gas-phase ion-pair formation e⁻ + Si(NMe2)(OMe)3 → Si(NMe2)(OMe)2⁺ + OCH3⁻ + e⁻
functional: ωB97M-V//ωB97X-D3(BJ)
remark: not checked against measurements
reaction threshold energy from thermochemistry at 0 K: 9.34 eV

the gas-phase ion-pair formation e⁻ + B2(OH)4 → HOB(OH)B(O)OH⁺ (rearranged) + H⁻ + e⁻, parent molecule: tetrahydroxydiboron
functional: ωB97M-V//ωB97X-D3(BJ)
remark: not checked against measurements
reaction threshold energy from thermochemistry at 0 K: 8.62 eV

the gas-phase dissociative ionization e⁻ + GeF4(py) → GeF4⁺ + pyridine + 2 e⁻, py: pyridine
functional: B2GP-PLYP-D3(BJ)//ωB97X-D3(BJ)
remark: not checked against measurements
reaction threshold energy from thermochemistry at 0 K: 15.75 eV

electron-induced dipolar dissociation of gaseous WF₃ into F⁻ and WF₂⁺
functional: ωB97M-V//ωB97X-D3(BJ)
remark: not checked against measurements; a ground state's spin is unsure
reaction threshold energy from thermochemistry at 0 K: 10.53 eV

electron-impact cracking of TaF₂Cl₂ gas to TaFCl₂⁺ + F + 2e⁻
functional: r2SCAN-D4//ωB97X-D3(BJ)
remark: not checked against measurements
reaction threshold energy from thermochemistry at 0 K: 13.62 eV

dissociative electron attachment to gas-phase HfCl₃(NH₃) producing HfCl₃⁻ and NH₃
functional: CCSD(T)//ωB97X-D3(BJ)
remark: not checked against measurements
reaction threshold energy from thermochemistry at 0 K: -0.45 eV

the gas-phase dissociative electron attachment e⁻ + CH2F2 → CHF2 + H⁻
functional: r2SCAN-D4//ωB97X-D3(BJ)
remark: not checked against measurements
reaction threshold energy from thermochemistry at 0 K: 3.38 eV

the gas-phase ion-pair formation e⁻ + NiBr2 → NiBr⁺ + Br⁻ + e⁻
functional: ωB97M-V//ωB97X-D3(BJ)
remark: not checked against measurements; a ground state's spin is unsure
reaction threshold energy from thermochemistry at 0 K: 8.79 eV

the gas-phase dissociative ionization e⁻ + MoCp(CO)2(NO) → MoCp(CO)2 + NO⁺ + 2 e⁻
functional: ωB97M-V//ωB97X-D3(BJ)
remark: not checked against measurements; far from the other functionals
reaction threshold energy from thermochemistry at 0 K: 12.43 eV

the gas-phase dissociative ionization e⁻ + MoSCl4 → MoCl4⁺ + S + 2 e⁻
functional: B2GP-PLYP-D3(BJ)//ωB97X-D3(BJ)
remark: not checked against measurements
reaction threshold energy from thermochemistry at 0 K: 12.00 eV

gas-phase dissociative ionization e⁻ + InMe2(CH2SiMe3) → InMe2⁺ + CH2SiMe3 + 2 e⁻
functional: r2SCAN-D4//ωB97X-D3(BJ)
remark: not checked against measurements
reaction threshold energy from thermochemistry at 0 K: 8.39 eV

gas-phase dissociative ionization e⁻ + VCl3(SMe) → VCl2(SMe) + Cl⁺ + 2 e⁻
functional: r2SCAN-D4//ωB97X-D3(BJ)
remark: not checked against measurements
reaction threshold energy from thermochemistry at 0 K: 16.74 eV

gas-phase reaction e + MoH₂F₄ → MoH₂F₃ + F⁺ + 2e
functional: CCSD(T)//ωB97X-D3(BJ)
remark: not checked against measurements
reaction threshold energy from thermochemistry at 0 K: 20.98 eV

gas-phase dissociative electron attachment e⁻ + TiCpBr2 → TiBr2⁻ + Cp
functional: r2SCAN-D4//ωB97X-D3(BJ)
remark: not checked against measurements; a ground state's spin is unsure
reaction threshold energy from thermochemistry at 0 K: 2.49 eV

the gas-phase dissociative electron attachment e⁻ + PbF4 → PbF3⁻ + F
functional: B2GP-PLYP-D3(BJ)//ωB97X-D3(BJ)
remark: not checked against measurements
reaction threshold energy from thermochemistry at 0 K: -2.17 eV

gas-phase dissociative electron attachment e⁻ + Ga(allyl)2 → Ga(allyl)⁻ (rearranged) + allyl
functional: B2GP-PLYP-D3(BJ)//ωB97X-D3(BJ)
remark: not checked against measurements
reaction threshold energy from thermochemistry at 0 K: 0.65 eV

the gas-phase dissociative ionization e⁻ + SiBr → Si⁺ + Br + 2 e⁻
functional: CCSD(T)//ωB97X-D3(BJ)
remark: not checked against measurements
reaction threshold energy from thermochemistry at 0 K: 11.78 eV

gas-phase ion-pair formation e⁻ + Ru(allyl)I(CO) → Ru(allyl)(CO)⁺ + I⁻ + e⁻
functional: PBE0-D3(BJ)//ωB97X-D3(BJ)
remark: not checked against measurements
reaction threshold energy from thermochemistry at 0 K: 6.96 eV

gas-phase dissociative ionization e⁻ + PMe2(OSiMe3) → PMe2⁺ + OSiMe3 + 2 e⁻
functional: ωB97M-V//ωB97X-D3(BJ)
remark: not checked against measurements
reaction threshold energy from thermochemistry at 0 K: 12.09 eV

gas-phase dissociative electron attachment e⁻ + AsH2(NHtBu) → AsH(NHtBu)⁻ + H
functional: PBE0-D3(BJ)//ωB97X-D3(BJ)
remark: not checked against measurements
reaction threshold energy from thermochemistry at 0 K: 1.93 eV

the gas-phase dissociative electron attachment e⁻ + CrBr3 → CrBr2 + Br⁻
functional: ωB97M-V//ωB97X-D3(BJ)
remark: not checked against measurements
reaction threshold energy from thermochemistry at 0 K: -1.17 eV

gas-phase electron-impact dissociative ionization Rh(PF₃)₄ + e⁻ → PF₃⁺ + Rh(PF₃)₃ + 2e⁻
functional: ωB97M-V//ωB97X-D3(BJ)
remark: not checked against measurements
reaction threshold energy from thermochemistry at 0 K: 12.62 eV

gas-phase ion-pair formation e⁻ + Nb(NtBu)F → Nb(NtBu)⁺ + F⁻ + e⁻
functional: B2GP-PLYP-D3(BJ)//ωB97X-D3(BJ)
remark: not checked against measurements
reaction threshold energy from thermochemistry at 0 K: 9.07 eV

the gas-phase dissociative electron attachment e⁻ + GaCl3(NMe3) → GaCl2(NMe3)⁻ + Cl
functional: B2GP-PLYP-D3(BJ)//ωB97X-D3(BJ)
remark: not checked against measurements
reaction threshold energy from thermochemistry at 0 K: 2.40 eV

the gas-phase dissociative electron attachment e⁻ + Hf(NCO)3 → Hf(NCO)2⁻ + NCO
functional: PBE0-D3(BJ)//ωB97X-D3(BJ)
remark: not checked against measurements
reaction threshold energy from thermochemistry at 0 K: 4.14 eV

gas-phase electron-impact dissociative ionization Zr(OH)₄ + e⁻ → OH⁺ + Zr(OH)₃ + 2e⁻
functional: PBE0-D3(BJ)//ωB97X-D3(BJ)
remark: not checked against measurements
reaction threshold energy from thermochemistry at 0 K: 18.18 eV

electron-impact ion-pair formation from gas-phase SnH₂(PH₃) producing SnH₂⁻ and PH₃⁺
functional: PBE0-D3(BJ)//ωB97X-D3(BJ)
remark: not checked against measurements
reaction threshold energy from thermochemistry at 0 K: 9.21 eV

process e⁻ + CF₃SO₃H → CF₃SO₂ + OH⁻ (dissociative attachment, gas phase), parent molecule: trifluoromethanesulfonic acid
functional: r2SCAN-D4//ωB97X-D3(BJ)
remark: not checked against measurements
reaction threshold energy from thermochemistry at 0 K: 1.89 eV

the gas-phase dissociative electron attachment e⁻ + S(O)H2 → H2S + O⁻
functional: r2SCAN-D4//ωB97X-D3(BJ)
remark: not checked against measurements
reaction threshold energy from thermochemistry at 0 K: 1.42 eV

Br⁻ production by DEA to gas-phase ZnHBr with ZnH as the neutral fragment
functional: B2GP-PLYP-D3(BJ)//ωB97X-D3(BJ)
remark: not checked against measurements
reaction threshold energy from thermochemistry at 0 K: 0.80 eV

gas-phase dissociative ionization e⁻ + Si(NH2)(NMe2) → Si(NH2) + NMe2⁺ + 2 e⁻
functional: r2SCAN-D4//ωB97X-D3(BJ)
remark: not checked against measurements; a ground state's spin is unsure; the ion is taken intact, though it has a lower isomer
reaction threshold energy from thermochemistry at 0 K: 12.09 eV

gas-phase dissociative ionization e⁻ + AlF3(OMe2) → AlF2(OMe2) + F⁺ + 2 e⁻
functional: CCSD(T)//ωB97X-D3(BJ)
remark: not checked against measurements
reaction threshold energy from thermochemistry at 0 K: 24.52 eV